[DFT (r2SCAN)] Ag1 Al1 Mg2 Po4 in I-42m, tetragonal: aa component of the lattice thermal conductivity tensor at 300 K (BTE with r2SCAN force constants) = 1.49 W/m-K, b-axis κl at T = 300 K obtained by solving the BTE with the r²SCAN functional = 1.49 W/m-K, c-axis lattice thermal conductivity at 300 K from the Boltzmann transport equation with r2SCAN = 1.37 W/m-K, phonon MFP at 50% of cumulative κL at 300 K from the Boltzmann transport equation with r2SCAN = 43.2 nm, average lattice thermal conductivity κL at 300 K without isotope scattering (Boltzmann transport equation, r2SCAN) = 1.45 W/m-K, relative weight of four-phonon processes in the scattering of heat-conducting phonons at 300 K (r2SCAN Boltzmann transport) = 29.0 %
[hybrid DFT (HSE06)] S2 Sb1 in P21, monoclinic: calculated smallest direct band-gap energy Eg,dir = 1.81 eV